Simulation summary

At the MACE-MPA-0 (machine-learned potential) level, Cr<sub>2</sub>MoFe [R-3m] shows a shear modulus (Hill average) of 97.64 GPa, a Young's modulus (Hill average) of 254.5 GPa, a Poisson's ratio (Hill average) of 0.303, a longitudinal speed of sound in a polycrystal of 6.508 km/s, a transverse speed of sound in a polycrystal of 3.458 km/s and an elastic Debye temperature of 489.2 K.

According to HSE06, ordered Mg<sub>0.25</sub>Hg<sub>0.75</sub>Se [Pm-3m] has a transverse speed of sound in a polycrystal of 1.595 km/s and an elastic Debye temperature of 188.2 K.

At the HSE06+D3 level, BS [Fmm2] shows a calculated band gap of 2.94 eV. When BS (rhombohedral (r-BS), R-3m) is measured, the optical gap is 3.1 eV (powder, absorption onset at 400 nm, p-type, UV-vis absorption).

According to MACE-MPA-0 (machine-learned potential), Sc2MnAuC [P4/mmm] (remark: not the ground state) has a lowest optical phonon at the zone centre (negative if imaginary) of 59.41 cm⁻¹.

According to r²SCAN, In3Al4P6As [R3m] has a formation energy of -0.55 eV per atom.

According to r²SCAN, In<sub>4</sub>NPAs<sub>2</sub> [P3m1] (-1.5% (10-10) biaxial strain) has a lowest optical phonon at the zone centre (negative if imaginary) of 33.06 cm⁻¹.

At the r²SCAN+SOC level, Be<sub>3</sub>HgS<sub>3</sub>Se [P3m1] shows a volume of 17.6 Å³ per atom.

According to HSE06+D3(BJ), W<sub>2</sub>P<sub>3</sub> [P6<sub>3</sub>/mmc] has a calculated band gap of 0.00 eV.